Ga-doped wurtzite CdS (P6₃mc) with 6.25% of the Cd sites replaced by Ga (1.2×10²¹ cm⁻³), periodically repeated neutral impurity, at the pure host's r2SCAN+rVV10 lattice constants, SOC not included; TASK on r2SCAN geometries (remark: not checked against measurements); EF − EC (rigid-band approximation, undoped host at the same electron concentration) 1.203 eV; rigid-band DOS at EF of the host at the same n-type carrier concentration 2.4e+21 per eV per cm³
Ir(acac)(CO)2 adsorbed on Ir(111) precovered with 5.6 NH per nm², 1.61 nm² cell, acac: acetylacetonate; rev-vdW-DF2 (remark: this method missed its lab check on clean surfaces; the layer has a lower arrangement that the search missed; the search may have missed a lower arrangement of the layer); ΔE_ads (negative for stable adsorption) -2.39 eV
amorphous SiO2 with one OH group per six Si atoms (Si36O75H6 model), reaction Si-OH + HBr → Si-Br + H2O of one molecule with one Si-OH bond, at a representative 1.61 Å Si–O bond, with the attacked Si coordinated by 4 O, and the leaving O by 1 H and 1 Si at 125° to that bond; transition-state theory on r2SCAN+rVV10 (remark: not checked against measurements; the glass is a bond-switching model; rough, as the saddle's unstable mode wasn't resolved; a higher saddle may lie on the way; no tunnelling or back reaction); log10 of the pre-exponential factor in s⁻¹ at 900 °C, including the zero-point contribution 11.4
amorphous oxide with a metal composition of In:Ga:Zn = 1:3:2, O atom (bonded to 2 In and 2 Zn; 2.92 Å from the defect) at an O vacancy (charge +2; the missing O was bonded to 1 In, 2 Ga and 1 Zn; nearest metals In at 2.1 Å, Zn at 2.3 Å, Ga at 2.4 Å, Ga at 2.4 Å and In at 2.8 Å); r2SCAN (remark: such values missed their lab check; a learned potential made the glass); ¹⁷O QCC (C_Q) -1.59 MHz; asymmetry parameter η of the electric field gradient tensor 0.34
SiCl2CH3_ads → CH3_ads + SiCl2_ads on ScSi(010) (Sc/Si-term., c < a < b); harmonic transition-state theory on RPBE//rev-vdW-DF2 (remark: only an estimate, as no saddle converged); lg(k_fwd/s⁻¹) at 200 °C 6.0; lg(k_fwd/s⁻¹) at 300 °C 7.4; lg(k_fwd/s⁻¹) at 400 °C 8.4; log10 of the reverse rate constant in s⁻¹ at 300 °C, per site at unit coverages 9.7
shorted metal-ferroelectric-metal structure of Pca2_1 HfO2(001) with Ti-terminated TiN(111) as top and bottom electrodes, 8 cation planes thick, rock-salt TiN strained to fit the film, abrupt single-domain model, polarization counted from cubic fluorite, with 1/2 O removed and 1/2 F added for each outermost cation at its top interface, polarized away from the top interface; PBEsol with a finer k-mesh on r2SCAN+rVV10 geometries (remark: not checked against measurements; includes any change in the interface's reconstruction); energy change from the stoichiometric interface (relative to O2 and F2 at 0 K, uncorrected) 0.93 eV per O replaced
α-Al2O3 [R-3c], interstitial Ag, net spin 0 μB at charge +1 and 1 μB at charge 0; HSE06 (remark: the same atoms are lower as another defect; one charge is never the lowest (negative U); from an extrapolated curve; such barriers missed their lab check, and real ones can be far lower); classical activation energy for electron capture at charge +1, from the CC diagram 0.05 eV; Marcus barrier for electron capture in charge state +1 0.04 eV
gas-phase reaction MgCp(SiMe3) → MgCp + SiMe3; a collision-limit estimate on ωB97M(2)//PBE0-D3(BJ) (remark: not checked against measurements); log10 k∞ (s⁻¹), upper bound, 400 °C -0.3
Si(111), with one H on each top Si atom, etch step I2(g) → I (on a further Si) + I (on a further Si), with the surface's Si-Si parted, and Si-H formed (the first reaction of I2 near the Si-Si back bond of (*Si)3SiI), 1.15 nm² cell; r2SCAN+rVV10 (remark: this method missed its lab check on barriers; another bond may react more easily); E(TS) − E(adsorbed reactants) 1.03 eV; saddle-point energy relative to the separated-reactant asymptote 0.68 eV; reverse barrier 0.34 eV; ΔE‡_overall (maximum of Ej − Ei with state j after state i) 1.03 eV
4H-SiC(000-1), with one H on each top C atom, after replacing 1.0 H per nm² by F, reaction H(surface) + 1/2 F2(g) → F(surface) + 1/2 H2(g), 0.98 nm² cell; RPBE//r2SCAN+rVV10 (remark: r2SCAN+rVV10 missed its lab check on metals; on the hexagonally stacked one of this polytype's two terraces); cumulative average reaction energy up to this coverage, starting from zero -1.26 eV
β-Si3N4(0001) with respective NH2 and NH surface densities of 6.0 and 6.0 nm⁻², reaction N-H* + Al2Me6 → N-Al2Me5* + CH4 (first ligand exchange), A_cell = 1.50 nm²; r2SCAN+rVV10 (remark: not checked against measurements); E_rxn (non-interacting reactants to non-interacting products) -0.67 eV; ΔE_rxn (separated reactants → separated products, best site found) -2.06 eV; relative energy of the adsorbed product state before desorption (separated reactants = 0) -0.87 eV; gaseous product desorption energy 0.20 eV
gas-phase formation of In(CH3S)Cl2 and HCl from InCl3 and CH3SH by protonolysis; r2SCAN-D4//ωB97X-D3(BJ); ΔH of reaction at 298 K 16.2 kJ/mol